At the HISS level, a regular As-As bond with added 2 F near the interface of Al2O3 on As-terminated In0.5Ga0.5As(001) (1.2 Å into the In0.5Ga0.5As from interface 2, the lower As-terminated (001) face of In0.5Ga0.5As against Al2O3) (remark: one site in one model; a lower state of another sort isn't counted; includes a wider rearrangement of the stack; not checked against measurements) shows a binding energy against dissociation into 2 free F atoms (positive = bound), with charge 0 conserved of 9.14 eV and an energy released on binding 2 free F atoms, EF = E_VBM of In0.5Ga0.5As of 9.14 eV.